formula	symmetry	method	result
hexagonal TaVCB	P-6m2	PBEsol	second-order elastic constant C13 74.59 GPa; second-order elastic constant C33 699.8 GPa; second-order elastic constant C44 120.7 GPa; free-carrier plasma energy averaged over all directions 3.961 eV; in-plane Drude plasma frequency 3.313 eV; c-axis unscreened plasma energy 5.012 eV
hexagonal NaGeP	P6_3mc	WC	average volume per atom 21.8 Å^3/atom